Computed values

| Formula | Symmetry | System | Theory | Remark | Result |
|---|---|---|---|---|---|
| BiGa$_2$In$_2$P$_3$ | R3m | - | PBEsol | without LO-TO splitting | maximum zone-center phonon frequency (no LO-TO splitting) 348 1/cm |
| MoW5 | C2/m | - | HSEsol | - | calculated E$_{gap}$ 0.00 eV |
| ordered Na$_{1.25}$Li$_{0.75}$O | P$\bar{4}$3m | - | LDA | - | highest Gamma-point phonon wavenumber of the calculated cell 455.4 1/cm |
| ScPtIn | P-62m | - | vdW-DF-cx | doubtful: it includes the strain energy of another functional's geometry | ΔE$_f$ -0.92 eV/atom |
| Nb3Ru4Cu | I4/mmm | -1.2% biaxial strain in the (001) plane | PBEsol | - | cell volume per atom 14.6 A^3/atom |
| Ni$_3$W | Pm$\bar{3}$m | - | revTPSS | - | density of states N(E) averaged over approximately E$_F$ ± 0.2 eV 1.371 states/eV per atom; mean Fermi velocity ⟨v$_F$⟩ 1.864 10⁵ m/s; degree of spin polarisation around E$_F$ 48.87 %; maximum spin magnetic moment on a single atom 0.682 μB |
| AlBNP | Pmc2$_1$ | -1.5% (100) biaxial strain | SCAN+rVV10 | - | ΔE vs. the undeformed cell 6.486 meV/atom; average in-plane stress (tensile positive) -5.924 GPa |
| zinc-blende GaN | - | uniaxial strain ε = +1.5% along [111] | MS-B86bl | - | ΔE vs. the undeformed cell 1.541 meV/atom; longitudinal stress in uniaxial tension (+) or compression (−) 4.204 GPa |
| CaCoS2O8 | C2/m | - | HISS | - | magnetic moment 0.25 μB/atom |
| GaLaSe$_2$ | P2$_1$ | under an applied pressure of 2 GPa | optB88-vdW | - | cell volume per atom 25.0 A^3/atom |
| TiMnTe4 | P-3m1 | - | rVV10 | - | density of states N(E) averaged over approximately E$_F$ ± 0.2 eV 0.627 states/eV per atom; degree of spin polarisation around E$_F$ -13.68 %; G$_H$ 16.95 GPa; Young's modulus E in the Hill approximation 43.33 GPa; second-order elastic constant C$_{11}$ 71.05 GPa; second-order elastic constant C$_{12}$ 16.11 GPa |
| TiAlMoNi | Cmm2 | - | SG4 | - | density of states N(E) averaged over approximately E$_F$ ± 0.4 eV 0.866 states/eV per atom |
| AsGeK | P3m1 | - | PBEsol | - | K$_0$ 34 GPa |
| Ga$_2$LiNaS$_4$ | I$\bar{4}$ | - | revTPSS | - | electron band mass 0.33 m₀ |
| Ga$_2$Pd$_4$ScZn | P4/mmm | - | r²SCAN | - | density 9.309 g/cm3; average nearest-neighbor distance ⟨d$_{NN}$⟩ 2.674 angstrom |
| ordered W$_{0.5}$Mo$_{0.5}$Al$_5$ | P312 | - | HSE06 | - | density of states N(E) averaged over approximately E$_F$ ± 0.4 eV 0.140 states/eV per atom |
| MoPt | Pmma | (010) biaxial strain, ε$_∥$ = -2.4%, ε$_⊥$ = 0 | r2SCAN+SOC | - | density of states N(E) averaged over approximately E$_F$ ± 0.2 eV 0.672 states/eV per atom; mean Fermi velocity ⟨v$_F$⟩ 3.724 10⁵ m/s; ΔE vs. the undeformed cell 42.51 meV/atom; average in-plane stress (tensile positive) -19.84 GPa |
| AgCuHgI$_4$ | I$\bar{4}$ | - | r2SCAN+D3(BJ) | doubtful | ⟨ε$_∞$⟩ 5.826; static refractive index n(0) averaged over directions 2.414 |
| H2Cd2O3 | P-3m1 | - | PBEsol+D3(BJ) | - | ΔE$_f$ -1.08 eV/atom |
| W3Ru | Pm-3n | - | LAK | - | density of states N(E) averaged over approximately E$_F$ ± 0.2 eV 0.972 states/eV per atom |
| Ga$_4$InPSb$_4$ | I$\bar{4}$ | - | HSE06 | - | ΔE$_f$ -0.26 eV/atom |
| I$_6$MgV$_2$ | C2/m | - | HISS | - | maximum spin magnetic moment on a single atom 2.838 μB |
| InGa3AlAs2Sb3 | Cm | at 3 GPa | HSE06 | - | cell volume per atom 26.2 A^3/atom |
| Hf$_2$Nb$_2$Si$_4$TaTi | P2/m | - | PBEsol | - | cell volume per atom 16.0 A^3/atom |